Simulation summary

When orthorhombic Rb<sub>2</sub>S<sub>2</sub>Te (No. 36) is calculated with r2SCAN, the volume is 33.0 Å³/atom.
When orthorhombic Al<sub>4</sub>RhRu<sub>3</sub> (No. 47) is calculated with MACE-MPA-0 (machine-learned potential), the lowest optical phonon at the zone centre (negative if imaginary) is 108.7 cm⁻¹.